Relaxed structures from a DFT study of HNMe2 adsorbed on fluorinated rutile GeO2(110), with 5.6 terminal F and 5.6 bridging F per nm²

They can include metastable forms and reference structures, such as a clean host or a free molecule. Learned potentials proposed many of the starting structures, and made any amorphous part.

A slab (C2F24Ge48H7NO84), relaxed in r2SCAN+rVV10 with the first 78 atoms held:
166
Lattice="10.6193 0 0 3.3333 10.0826 0 0 0 34" pbc="T T F"
F 0.001 0 5
F 2.326 1.68 5
F 4.652 3.361 5
F 6.977 5.042 5
F 9.302 6.722 5
F 11.627 8.402 5
F 6.473 0.841 5.663
F 8.798 2.521 5.663
F 11.123 4.201 5.662
F 2.83 5.882 5.662
F 5.155 7.562 5.662
F 7.481 9.243 5.663
Ge 0 0.001 6.717
Ge 2.326 1.681 6.717
Ge 4.651 3.361 6.717
Ge 6.977 5.042 6.717
Ge 9.302 6.722 6.717
Ge 11.627 8.403 6.717
O 8.725 0.173 6.83
O 4.22 1.508 6.831
O 11.05 1.853 6.83
O 6.546 3.189 6.831
O 2.756 3.534 6.83
O 8.871 4.869 6.831
O 5.082 5.214 6.83
O 11.197 6.55 6.83
O 7.407 6.895 6.83
O 2.903 8.23 6.83
O 9.733 8.575 6.83
O 5.228 9.91 6.83
Ge 5.31 0.001 6.934
Ge 7.635 1.681 6.933
Ge 9.961 3.361 6.933
Ge 1.667 5.042 6.933
Ge 3.992 6.722 6.933
Ge 6.318 8.403 6.933
O 6.473 0.841 8.081
O 8.798 2.521 8.082
O 11.123 4.201 8.081
O 2.829 5.882 8.081
O 5.155 7.562 8.081
O 7.48 9.243 8.081
O 0.001 0 8.687
O 2.326 1.681 8.687
O 4.651 3.361 8.687
O 6.977 5.042 8.687
O 9.302 6.722 8.687
O 11.628 8.402 8.687
Ge 1.163 0.841 9.883
Ge 3.489 2.521 9.883
Ge 5.814 4.201 9.883
Ge 8.139 5.882 9.883
Ge 10.465 7.562 9.883
Ge 12.79 9.243 9.883
O 8.341 0.704 9.957
Ge 6.473 0.841 10.008
O 4.604 0.977 9.957
O 10.666 2.385 9.957
Ge 8.798 2.521 10.009
O 6.93 2.657 9.957
O 2.373 4.065 9.957
Ge 11.123 4.201 10.009
O 9.255 4.338 9.958
O 4.698 5.745 9.957
Ge 2.83 5.882 10.008
O 11.581 6.018 9.957
O 7.023 7.426 9.957
Ge 5.155 7.562 10.008
O 3.287 7.699 9.958
O 9.349 9.106 9.957
Ge 7.481 9.243 10.008
O 5.612 9.379 9.957
O 0 0.001 11.112
O 2.326 1.681 11.112
O 4.651 3.361 11.112
O 6.976 5.042 11.112
O 9.302 6.722 11.112
O 11.627 8.403 11.112
O 6.472 0.84 11.89
O 8.799 2.522 11.89
O 11.124 4.202 11.891
O 2.829 5.882 11.892
O 5.155 7.562 11.892
O 7.479 9.242 11.89
Ge 0 0.001 12.983
O 8.75 0.138 13.047
O 4.195 1.544 13.049
Ge 2.326 1.681 12.983
O 11.077 1.818 13.048
O 6.52 3.224 13.048
Ge 4.651 3.362 12.984
O 2.783 3.498 13.049
O 8.845 4.905 13.049
Ge 6.976 5.042 12.984
O 5.108 5.178 13.049
O 11.17 6.586 13.05
Ge 9.301 6.722 12.983
O 7.433 6.858 13.048
O 2.876 8.267 13.048
Ge 11.627 8.403 12.983
O 9.758 8.539 13.048
O 5.202 9.947 13.05
Ge 7.635 1.681 13.109
Ge 9.963 3.362 13.113
Ge 1.668 5.042 13.116
Ge 3.992 6.722 13.115
Ge 6.317 8.402 13.116
Ge 8.641 10.081 13.112
O 6.474 0.84 14.317
O 8.798 2.52 14.317
O 11.123 4.2 14.32
O 2.83 5.882 14.321
O 5.155 7.562 14.321
O 7.482 9.242 14.32
O 10.617 0.002 14.922
O 2.328 1.684 14.923
O 4.652 3.362 14.925
O 6.976 5.041 14.925
O 9.299 6.721 14.923
O 11.626 8.406 14.922
Ge 1.166 0.84 16.059
Ge 3.489 2.524 16.068
Ge 5.811 4.205 16.067
Ge 8.136 5.882 16.068
Ge 10.464 7.559 16.059
Ge 12.791 9.242 16.065
O 8.366 0.669 16.193
O 4.581 1.014 16.187
O 10.689 2.349 16.186
O 6.905 2.692 16.185
O 2.399 4.03 16.188
O 9.227 4.372 16.187
O 4.722 5.712 16.188
O 11.553 6.051 16.181
O 7.048 7.39 16.188
O 3.259 7.737 16.183
O 9.376 9.073 16.185
O 5.59 9.416 16.181
Ge 6.469 0.842 16.262
Ge 8.798 2.524 16.262
Ge 11.124 4.201 16.28
Ge 2.828 5.883 16.281
Ge 5.154 7.564 16.281
Ge 7.48 9.242 16.28
F 0.009 0.005 17.344
F 2.326 1.682 17.348
F 4.655 3.362 17.35
F 6.974 5.039 17.35
F 9.301 6.722 17.348
F 11.621 8.395 17.344
F 6.478 0.845 18.004
F 8.792 2.518 18.004
F 11.119 4.193 18.008
F 2.82 5.893 18.007
F 5.147 7.575 18.007
F 7.49 9.244 18.008
H 8.256 0.825 19.158
N 8.773 0.109 19.653
H 10.427 1.353 19.714
H 10.407 9.012 19.712
H 11.906 8.2 20.23
H 3.44 9.757 20.233
C 10.013 0.503 20.253
C 11.343 9.137 20.251
H 9.87 0.789 21.307
H 11.117 9.361 21.305
